Relaxed structures from a DFT study of these cases:
- an O vacancy with added F near the interface of amorphous SiO2 on β-Ga2O3(-201)
- an O vacancy near the interface of amorphous SiO2 on β-Ga2O3(-201)

They can include metastable forms and reference structures, such as a clean host or a free molecule. Learned potentials proposed many of the starting structures, and made any amorphous part.

A periodic cell (FGa60O156Si33, net moment 1 μB), relaxed in r2SCAN:
250
Lattice="10.5862 0 0 0.3246 10.5813 0 0 0 27.0751" pbc="T T T"
Ga 4.1 6.843 0.299
Ga 7.986 0.609 0.384
Ga 10.269 2.915 0.623
Ga 1.766 4.793 0.68
O 9.776 1.133 0.826
O 3.517 5.184 0.871
O 5.825 7.19 0.887
O 8.06 9.406 0.891
O 8.996 6.581 1.03
O 1.421 3.07 1.132
O 2.102 0.394 1.163
O 10.787 8.938 1.23
Ga 6.381 8.855 1.304
O 6.947 1.671 1.414
O 3.034 8.029 1.351
O 4.129 2.41 1.469
O 6.305 4.501 1.462
O 5.139 10.14 1.456
O 9.078 3.888 1.559
O 0.842 6.012 1.674
Ga 4.57 4.11 2.227
Ga 9.051 8.467 2.247
Ga 0.152 0.101 2.261
Ga 5.321 1.232 2.326
Ga 7.455 3.264 2.309
Ga 6.59 6.13 2.33
Ga 2.486 2.115 2.389
Ga 1.494 7.572 2.42
Ga 3.535 9.637 2.367
Ga 9.71 5.481 2.519
O 7.21 8.007 2.961
O 9.534 10.065 3.248
O 0.804 1.533 3.301
O 1.726 9.339 3.306
O 3.508 0.755 3.437
O 2.997 3.684 3.412
O 7.974 5.329 3.441
O 5.094 5.698 3.395
O 10.061 7.308 3.403
O 5.797 2.891 3.458
O 6.375 0.106 3.614
O 8.55 2.29 3.647
O 4.551 8.56 3.641
O 0.148 4.396 3.721
O 2.335 6.551 3.776
Ga 8.043 0.615 4.159
Ga 10.248 2.696 4.192
Ga 1.861 4.832 4.232
Ga 6.207 9.053 4.248
Ga 4.057 6.9 4.257
Ga 1.566 9.432 5.209
Ga 3.437 0.943 5.287
Ga 5.616 3.088 5.267
Ga 7.799 5.232 5.287
Ga 9.96 7.33 5.275
O 1.054 7.781 5.844
O 3.241 9.845 5.833
O 5.119 1.409 5.867
O 7.308 3.559 5.862
O 9.489 5.658 5.885
O 0.077 0.043 6.003
O 7.91 0.72 6.04
O 6.606 6.421 6.019
O 8.748 8.517 5.986
O 2.284 2.145 6.075
O 10.12 2.817 6.067
O 4.461 4.261 6.082
O 1.702 4.922 6.097
O 3.871 7.04 6.101
O 6.038 9.168 6.074
Ga 9.414 10.043 7.027
Ga 6.119 0.366 7.12
Ga 0.726 1.562 7.075
Ga 8.325 2.463 7.067
Ga 2.919 3.672 7.116
Ga 10.533 4.55 7.103
Ga 5.077 5.796 7.097
Ga 2.105 6.674 7.08
Ga 7.225 7.928 7.097
Ga 4.255 8.808 7.114
O 9.523 1.22 8.08
O 3.298 5.42 8.118
O 0.563 6.086 8.124
O 5.472 7.553 8.089
O 2.707 8.206 8.108
O 7.64 9.683 8.078
O 4.879 10.359 8.113
O 6.801 1.882 8.168
O 1.13 3.315 8.156
O 8.979 3.95 8.164
O 1.724 0.493 8.324
O 6.123 4.726 8.32
O 8.275 6.822 8.294
O 10.432 8.958 8.251
O 3.945 2.616 8.378
Ga 9.967 7.282 8.833
Ga 7.804 5.15 8.903
Ga 1.535 9.396 8.859
Ga 3.403 0.947 8.975
Ga 5.622 3.069 8.97
Ga 9.374 1.34 9.922
Ga 0.985 3.417 10.035
Ga 3.148 5.528 9.973
Ga 5.299 7.67 9.951
Ga 7.457 9.824 9.951
O 7.022 8.094 10.406
O 9.182 10.25 10.418
O 4.844 5.969 10.47
O 0.437 1.766 10.593
O 2.662 3.878 10.618
O 9.857 7.305 10.692
O 4.216 8.919 10.681
O 1.344 9.421 10.699
O 6.006 0.37 10.824
O 3.176 1.143 10.792
O 5.634 3.238 10.832
O 7.695 5.192 10.779
O 2.046 6.77 10.764
O 10.39 4.571 10.926
O 8.344 2.285 11.264
Ga 8.015 7.032 11.601
Ga 10.254 9.167 11.62
Ga 0.525 6.171 11.703
Ga 2.724 8.366 11.737
Ga 5.756 4.919 11.803
Ga 1.522 0.693 11.912
Ga 6.451 1.844 11.99
Ga 3.574 2.803 12.02
Ga 8.807 4.128 11.977
Ga 4.697 10.45 11.953
O 8.682 8.64 12.465
O 6.409 6.465 12.614
O 10.424 0.147 12.677
O 2.973 9.995 12.695
O 4.787 1.584 12.795
Ga 9.162 1.396 12.917
O 1.961 2.298 12.936
O 4.224 4.423 12.861
O 9.005 5.934 12.945
O 0.734 7.856 12.868
O 1.448 5.139 13.022
O 3.674 7.276 12.988
O 6.995 3.664 13.177
O 5.733 9.368 13.187
O 7.518 0.736 13.35
O 9.717 3.093 13.346
Ga 7.515 9.502 13.547
Ga 3.114 5.69 13.622
Ga 5.414 7.622 13.679
Ga 0.872 3.524 13.751
Si 8.444 6.55 14.424
Si 0.602 7.835 14.502
O 7.426 7.832 14.524
Si 7.014 3.838 14.834
O 1.717 6.789 15.068
O 9.817 7.169 15.067
O 0.924 9.29 15.099
O 7.812 5.233 15.163
O 4.863 7.136 15.344
O 7.727 2.535 15.514
O 5.535 3.912 15.538
O 0.765 4.148 15.478
O 9.289 0.316 15.632
O 3.166 5.077 15.72
Si 1.537 5.444 15.998
Si 0.506 10.406 16.184
O 1.141 1.139 16.27
Si 8.161 1.243 16.374
Si 4.213 4.014 16.449
O 3.306 2.679 16.478
Si 4.887 7.951 16.695
O 3.963 9.315 16.746
O 6.895 0.328 16.822
O 6.403 8.437 17.072
Si 2.116 1.95 17.302
O 0.959 5.939 17.403
O 0.529 9.657 17.625
O 8.971 1.671 17.697
O 4.289 7.063 17.929
Si 6.755 9.771 17.898
O 4.5 4.491 17.979
O 2.879 0.898 18.236
O 8.114 4.039 18.245
Si 3.859 10.027 18.212
O 1.34 2.948 18.324
O 9.135 6.354 18.743
O 5.397 10.163 18.732
Si 4.878 5.856 18.813
O 6.483 6.048 18.8
Si 10.759 6.247 18.794
Si 8.517 2.619 18.904
Si 1.189 9.152 19.025
O 7.916 9.506 19.002
Si 7.897 5.379 19.128
O 2.808 9.142 19.082
O 0.697 7.659 19.347
O 7.18 2.003 19.571
Si 0.679 3.408 19.743
O 0.559 5.024 19.767
O 9.785 2.755 19.893
O 0.804 10.243 20.201
O 4.281 5.89 20.322
Si 7.844 9.306 20.608
O 7.864 4.914 20.676
F 6.696 8.265 20.935
O 5.025 1.43 21.023
Si 6.641 1.57 21.036
O 1.532 3.019 21.043
O 9.221 8.727 21.197
O 7.208 0.105 21.359
O 3.106 10.501 21.664
Si 4.34 5.606 21.941
Si 7.227 4.311 22.044
O 7.229 2.682 22.058
Si 3.961 0.969 22.151
O 5.663 4.7 22.175
O 2.957 4.845 22.357
Si 2.212 3.415 22.459
O 0.835 8.809 22.625
Si 9.785 8.73 22.728
O 3.337 2.317 22.755
Si 2.038 9.905 22.795
O 4.476 6.891 22.924
O 8.179 4.895 23.203
O 4.746 0.324 23.413
O 1.012 0.658 23.35
O 9.198 7.388 23.44
O 9.186 10.054 23.464
O 1.144 3.248 23.702
O 3.041 9.31 23.913
Si 8.214 6.251 24.098
O 6.681 6.665 24.27
Si 0.734 1.831 24.402
Si 5.157 7.173 24.404
Si 4.405 9.951 24.535
O 9.751 1.667 24.769
O 5.413 8.742 24.779
Si 8.902 0.252 24.882
O 8.749 5.888 25.56
O 4.222 6.596 25.575
O 7.576 0.652 25.68
O 1.519 1.554 25.816
O 3.707 0.141 25.921
O 9.932 9.723 25.855
O 0.278 7.277 26.283
O 1.825 9.463 26.276
Si 2.236 0.294 26.588
O 10.719 4.673 26.687
Si 9.816 6.094 26.733
Si 0.403 8.837 26.652

A periodic cell (FGa60O156Si33, net moment 1 μB), relaxed in r2SCAN:
250
Lattice="10.5862 0 0 0.3246 10.5813 0 0 0 27.0751" pbc="T T T"
Ga 7.95 0.606 0.448
Ga 3.998 6.787 0.381
Ga 10.219 2.888 0.647
Ga 1.7 4.767 0.706
O 9.749 1.102 0.869
O 5.75 7.16 0.871
O 7.998 9.388 0.887
O 3.439 5.144 1.002
O 2.16 0.301 1.135
O 1.383 3.026 1.119
O 8.888 6.558 1.127
Ga 6.321 8.822 1.289
O 10.672 8.916 1.258
O 2.964 7.997 1.4
O 6.913 1.649 1.484
O 4.104 2.385 1.485
O 6.262 4.476 1.482
O 5.101 10.117 1.457
O 9.038 3.865 1.593
O 0.758 6.011 1.663
Ga 0.071 0.058 2.306
Ga 4.531 4.077 2.273
Ga 6.554 6.107 2.328
Ga 8.977 8.429 2.27
Ga 5.276 1.203 2.354
Ga 2.453 2.075 2.372
Ga 7.412 3.256 2.352
Ga 3.486 9.617 2.37
Ga 1.422 7.545 2.459
Ga 9.66 5.454 2.579
O 7.143 7.981 2.961
O 0.769 1.499 3.296
O 1.654 9.323 3.32
O 9.451 10.035 3.276
O 3.466 0.73 3.444
O 2.958 3.622 3.449
O 5.06 5.686 3.413
O 10.021 7.288 3.437
O 5.755 2.882 3.49
O 7.924 5.297 3.473
O 6.313 0.088 3.643
O 8.516 2.27 3.678
O 10.711 4.361 3.735
O 4.491 8.543 3.651
O 2.285 6.509 3.786
Ga 7.979 0.604 4.182
Ga 10.219 2.662 4.209
Ga 1.837 4.788 4.257
Ga 4.006 6.879 4.262
Ga 6.147 9.029 4.255
Ga 1.527 9.435 5.224
Ga 3.396 0.948 5.291
Ga 5.575 3.089 5.294
Ga 7.759 5.226 5.317
Ga 9.927 7.327 5.305
O 3.203 9.849 5.842
O 5.075 1.41 5.883
O 7.269 3.554 5.888
O 9.456 5.651 5.899
O 1.025 7.781 5.857
O 0.036 0.053 6.005
O 6.572 6.426 6.03
O 8.715 8.519 5.999
O 7.865 0.719 6.06
O 2.244 2.152 6.078
O 10.084 2.816 6.081
O 4.422 4.271 6.093
O 1.668 4.922 6.115
O 3.836 7.042 6.106
O 5.998 9.163 6.08
Ga 9.379 10.049 7.037
Ga 6.086 0.369 7.127
Ga 0.691 1.569 7.086
Ga 8.292 2.466 7.088
Ga 2.884 3.676 7.128
Ga 10.499 4.553 7.119
Ga 5.043 5.805 7.109
Ga 2.076 6.678 7.091
Ga 7.19 7.933 7.105
Ga 4.224 8.81 7.115
O 9.493 1.227 8.092
O 3.272 5.43 8.127
O 0.531 6.094 8.136
O 5.441 7.559 8.098
O 2.681 8.21 8.114
O 7.608 9.683 8.082
O 4.851 10.358 8.118
O 6.767 1.882 8.181
O 1.1 3.324 8.16
O 8.944 3.958 8.182
O 10.409 8.968 8.246
O 1.7 0.503 8.321
O 6.094 4.737 8.327
O 8.245 6.831 8.297
O 3.918 2.623 8.377
Ga 9.935 7.297 8.832
Ga 7.772 5.166 8.918
Ga 1.512 9.406 8.856
Ga 3.38 0.953 8.969
Ga 5.594 3.079 8.972
Ga 9.356 1.356 9.938
Ga 7.441 9.831 9.949
Ga 0.96 3.445 10.035
Ga 3.136 5.545 9.98
Ga 5.275 7.691 9.96
O 6.999 8.107 10.414
O 9.164 10.258 10.407
O 4.83 5.99 10.484
O 0.424 1.791 10.586
O 2.644 3.893 10.606
O 9.829 7.349 10.689
O 4.201 8.945 10.685
O 1.337 9.453 10.69
O 5.996 0.376 10.823
O 3.174 1.159 10.785
O 5.618 3.256 10.829
O 7.658 5.236 10.796
O 2.042 6.794 10.775
O 10.349 4.606 10.895
O 8.328 2.301 11.266
Ga 7.971 7.074 11.635
Ga 10.232 9.191 11.608
Ga 0.484 6.208 11.678
Ga 2.713 8.394 11.745
Ga 5.761 4.955 11.815
Ga 1.516 0.705 11.882
Ga 6.46 1.851 11.957
Ga 3.582 2.809 11.991
Ga 8.783 4.15 11.967
Ga 4.695 10.466 11.964
O 8.657 8.679 12.492
O 10.422 0.165 12.645
O 6.372 6.507 12.679
O 2.968 10.022 12.696
O 4.803 1.607 12.786
O 4.213 4.432 12.832
O 0.737 7.918 12.825
O 1.966 2.307 12.914
O 9.017 6.002 12.939
Ga 9.186 1.415 12.975
O 1.427 5.155 12.953
O 3.693 7.312 13.01
O 7.028 3.76 13.124
O 5.722 9.403 13.21
O 9.717 3.134 13.327
O 7.527 0.771 13.367
Ga 3.09 5.71 13.523
Ga 7.494 9.545 13.585
Ga 0.881 3.543 13.704
Ga 5.39 7.681 13.791
Si 8.473 6.631 14.419
Si 0.635 7.917 14.46
O 7.398 7.869 14.571
Si 7.055 3.938 14.775
O 1.723 6.817 14.95
O 9.829 7.311 15.036
O 1.029 9.362 15.05
O 7.89 5.292 15.155
O 9.618 0.737 15.401
O 7.688 2.593 15.435
O 5.574 4.07 15.431
O 0.815 4.177 15.42
O 4.738 7.503 15.501
O 3.212 5.165 15.655
Si 1.575 5.491 15.904
Si 0.634 10.519 16.105
Si 8.281 1.298 16.167
O 7.289 0.022 16.403
O 3.401 2.742 16.36
Si 4.266 4.095 16.357
O 1.444 1.036 16.451
Si 4.949 8.05 16.961
O 0.977 6.051 17.26
O 6.518 8.359 17.262
O 4.202 9.517 17.289
Si 2.345 2.04 17.374
O 10.778 9.747 17.449
O 8.791 1.713 17.624
Si 7.055 9.797 17.724
O 4.586 4.532 17.884
O 8.224 4.264 18.082
O 4.304 7.097 18.11
O 1.438 3.112 18.204
O 5.422 0.058 18.279
O 3.261 1.323 18.471
O 9.137 6.614 18.512
Si 10.758 6.414 18.613
Si 8.508 2.821 18.734
Si 3.952 10.353 18.751
Si 4.897 5.796 18.868
Si 0.86 9.364 18.897
O 8.11 9.601 18.918
O 2.377 9.8 18.912
Si 8.016 5.566 19.041
O 6.491 6.052 18.959
O 0.776 7.777 19.169
O 7.166 2.437 19.561
Si 0.676 3.576 19.569
O 0.466 5.172 19.577
O 9.829 2.829 19.651
O 10.473 10.068 19.993
O 4.226 5.609 20.33
Si 8.909 9.81 20.312
O 4.465 10.044 20.285
O 8.295 5.15 20.582
O 1.412 3.297 20.941
O 7.978 0.497 21.065
Si 7.171 1.854 21.073
O 8.746 8.601 21.388
F 5.687 1.641 21.528
O 2.894 1.369 21.595
Si 3.641 10.406 21.627
O 2.333 9.414 21.654
Si 7.658 4.513 21.928
O 6.065 4.723 21.901
Si 4.51 5.132 21.878
O 7.903 2.916 22.028
Si 2.386 2.797 22.098
O 3.583 3.865 22.255
O 4.261 6.282 22.994
O 10.786 8.374 23.034
Si 9.179 8.682 22.962
O 4.448 10.236 23.03
Si 1.583 9.196 23.072
O 8.38 5.158 23.195
O 1.549 2.666 23.498
O 8.883 10.181 23.517
O 0.974 0.112 23.599
O 8.338 7.649 23.857
O 2.706 8.573 24.054
Si 7.885 6.172 24.346
Si 0.867 1.503 24.384
Si 4.09 9.397 24.37
Si 4.868 6.705 24.464
O 5.244 8.297 24.547
O 6.309 5.988 24.565
O 9.867 1.639 24.711
Si 8.851 0.354 24.916
O 8.553 5.774 25.736
O 3.871 6.414 25.684
O 3.934 10.299 25.731
O 7.606 0.879 25.763
O 1.607 1.393 25.834
O 9.827 9.752 25.851
O 10.635 7.267 26.291
O 1.694 9.339 26.333
Si 2.25 0.089 26.572
O 10.642 4.653 26.722
Si 10.822 8.813 26.674
Si 9.691 6.044 26.822

A periodic cell (FGa60O156Si33, net moment 1 μB), relaxed in r2SCAN:
250
Lattice="10.5862 0 0 0.3246 10.5813 0 0 0 27.0751" pbc="T T T"
Ga 3.961 6.89 0.334
Ga 7.94 0.677 0.439
Ga 10.194 2.953 0.663
Ga 1.679 4.816 0.694
O 9.736 1.167 0.86
O 3.429 5.211 0.9
O 5.714 7.229 0.859
O 7.958 9.462 0.88
O 2.021 0.324 1.148
O 1.379 3.059 1.07
O 8.85 6.608 1.138
O 10.651 8.948 1.239
Ga 6.285 8.889 1.288
O 2.929 8.062 1.399
O 6.885 1.703 1.481
O 4.067 2.43 1.484
O 6.235 4.529 1.468
O 5.066 10.174 1.52
O 9.008 3.924 1.602
O 0.732 6.05 1.661
Ga 4.497 4.142 2.234
Ga 0.08 0.113 2.273
Ga 6.522 6.166 2.31
Ga 8.951 8.492 2.259
Ga 5.253 1.263 2.364
Ga 2.417 2.142 2.381
Ga 7.379 3.309 2.353
Ga 1.385 7.596 2.448
Ga 3.45 9.664 2.403
Ga 9.624 5.511 2.591
O 7.116 8.037 2.951
O 9.442 10.095 3.25
O 0.738 1.566 3.287
O 1.625 9.367 3.327
O 2.917 3.71 3.405
O 5.018 5.741 3.38
O 9.989 7.339 3.433
O 3.415 0.789 3.451
O 5.719 2.935 3.483
O 7.882 5.345 3.472
O 6.295 0.143 3.656
O 8.484 2.322 3.679
O 10.677 4.412 3.735
O 4.461 8.59 3.668
O 2.251 6.568 3.782
Ga 7.97 0.646 4.177
Ga 10.187 2.712 4.21
Ga 1.8 4.85 4.254
Ga 3.976 6.922 4.26
Ga 6.123 9.081 4.253
Ga 1.493 9.465 5.229
Ga 3.362 0.978 5.3
Ga 5.548 3.118 5.291
Ga 7.727 5.257 5.315
Ga 9.896 7.361 5.303
O 3.171 9.878 5.845
O 5.044 1.44 5.881
O 7.239 3.585 5.887
O 9.425 5.682 5.894
O 0.993 7.81 5.861
O 0.006 0.083 6.009
O 6.537 6.455 6.027
O 8.683 8.552 5.994
O 7.845 0.751 6.057
O 2.211 2.184 6.079
O 10.056 2.847 6.081
O 4.39 4.298 6.086
O 1.639 4.953 6.111
O 3.804 7.068 6.106
O 5.97 9.195 6.08
Ga 9.35 10.078 7.041
Ga 6.057 0.394 7.123
Ga 0.659 1.596 7.092
Ga 8.265 2.49 7.086
Ga 2.854 3.704 7.127
Ga 10.47 4.579 7.115
Ga 5.011 5.83 7.105
Ga 2.046 6.704 7.093
Ga 7.16 7.96 7.101
Ga 4.194 8.837 7.116
O 9.465 1.254 8.099
O 3.242 5.451 8.127
O 0.504 6.115 8.133
O 5.411 7.584 8.095
O 2.651 8.235 8.117
O 7.581 9.709 8.077
O 4.821 10.383 8.117
O 6.738 1.906 8.174
O 1.072 3.348 8.163
O 8.918 3.983 8.174
O 10.38 8.988 8.245
O 1.67 0.523 8.322
O 6.063 4.759 8.32
O 8.217 6.853 8.289
O 3.886 2.646 8.376
Ga 9.908 7.315 8.828
Ga 7.743 5.185 8.906
Ga 1.481 9.427 8.861
Ga 3.349 0.976 8.97
Ga 5.565 3.1 8.964
Ga 7.417 9.844 9.946
Ga 9.327 1.373 9.953
Ga 0.939 3.45 10.04
Ga 3.108 5.557 9.982
Ga 5.25 7.705 9.957
O 6.977 8.117 10.403
O 9.142 10.269 10.398
O 4.804 6.002 10.476
O 0.405 1.793 10.584
O 2.62 3.904 10.613
O 9.812 7.34 10.683
O 4.167 8.946 10.694
O 1.305 9.454 10.698
O 5.963 0.386 10.813
O 3.139 1.168 10.787
O 5.596 3.265 10.82
O 7.646 5.229 10.78
O 2.012 6.799 10.778
O 10.342 4.597 10.931
O 8.302 2.31 11.276
Ga 7.971 7.066 11.602
Ga 10.21 9.204 11.603
Ga 0.471 6.204 11.696
Ga 5.738 4.955 11.792
Ga 2.68 8.393 11.757
Ga 1.48 0.725 11.895
Ga 6.429 1.859 11.952
Ga 3.548 2.823 12.001
Ga 8.757 4.141 11.977
Ga 4.655 10.477 11.955
O 8.641 8.682 12.454
O 6.37 6.503 12.631
O 10.383 0.181 12.657
O 2.927 10.031 12.698
O 4.767 1.615 12.779
O 4.198 4.444 12.827
O 0.705 7.885 12.846
O 1.931 2.327 12.924
O 8.987 5.99 12.932
Ga 9.136 1.409 13.049
O 1.414 5.18 13.008
O 3.641 7.315 13.034
O 7.006 3.743 13.134
O 5.685 9.396 13.183
O 7.457 0.774 13.349
O 9.686 3.129 13.359
Ga 7.463 9.54 13.528
Ga 3.092 5.699 13.585
Ga 0.848 3.561 13.73
Ga 5.382 7.657 13.718
Si 8.431 6.619 14.409
Si 0.578 7.867 14.477
O 7.409 7.894 14.522
Si 7.01 3.934 14.783
O 0.897 9.36 14.999
O 1.682 6.844 15.074
O 9.794 7.236 15.057
O 7.827 5.298 15.153
O 9.36 0.64 15.371
O 5.519 4.048 15.405
O 4.936 7.235 15.424
O 7.635 2.62 15.511
O 0.777 4.182 15.452
O 3.177 5.15 15.662
Si 1.548 5.478 15.973
Si 0.48 10.545 16.007
O 1.257 1.114 16.253
Si 8.181 1.339 16.303
O 3.378 2.737 16.353
Si 4.246 4.096 16.367
O 7.052 0.31 16.839
Si 5.028 8.026 16.786
O 4.105 9.378 16.861
Si 2.26 1.962 17.228
O 6.557 8.465 17.201
O 10.768 9.576 17.292
O 1.041 5.902 17.413
O 9.036 1.763 17.598
O 4.619 4.541 17.885
O 4.432 7.117 18.003
Si 6.947 9.805 18.014
O 3.112 1.026 18.199
O 1.433 2.967 18.186
O 8.366 4.19 18.228
Si 4.006 10.118 18.31
Si 8.655 2.724 18.824
Si 5.037 5.855 18.782
O 6.645 6.06 18.818
O 9.364 6.489 18.841
O 5.572 10.233 18.81
Si 0.39 6.204 18.861
O 8.161 9.574 19.076
Si 8.111 5.5 19.156
O 2.889 9.37 19.198
O 1.18 7.426 19.48
O 7.321 2.215 19.602
Si 0.826 3.325 19.647
O 9.932 2.703 19.797
O 0.696 4.921 19.783
O 10.797 9.815 19.773
Si 1.56 8.901 19.958
O 4.428 5.814 20.279
Si 9.25 9.743 20.28
O 8.111 5.051 20.706
O 1.708 2.772 20.855
O 8.65 0.556 21.031
Si 7.44 1.599 21.114
F 4.207 10.258 21.355
O 9.114 8.607 21.451
O 1.916 8.839 21.519
O 6.092 0.878 21.577
Si 4.476 5.426 21.862
Si 7.463 4.387 22.033
O 3.847 2.158 22.107
O 7.784 2.807 22.112
O 5.855 4.586 22.056
Si 4.628 0.778 22.198
Si 2.544 3.092 22.193
O 3.135 4.586 22.204
O 4.448 6.662 22.907
Si 1.669 9.31 23.02
O 1.172 0.339 23.124
Si 9.288 8.711 23.076
O 8.213 5.033 23.285
O 1.605 2.835 23.503
O 0.283 8.595 23.494
O 8.746 10.168 23.57
O 4.597 0.332 23.734
O 8.432 7.568 23.809
O 2.987 9.019 23.899
Si 0.958 1.523 24.208
Si 7.863 6.161 24.373
Si 4.931 6.961 24.448
O 9.96 1.559 24.556
O 6.285 6.121 24.64
O 5.415 8.518 24.581
Si 4.315 9.684 24.572
Si 8.846 0.403 24.902
O 3.842 6.703 25.601
O 1.693 1.288 25.65
O 7.672 1.061 25.757
O 8.511 5.761 25.769
O 9.759 9.815 25.896
O 3.998 10.223 26.073
O 10.568 7.293 26.28
O 1.645 9.332 26.257
Si 2.198 0.065 26.601
O 10.614 4.69 26.73
Si 10.771 8.837 26.651
Si 9.649 6.07 26.839
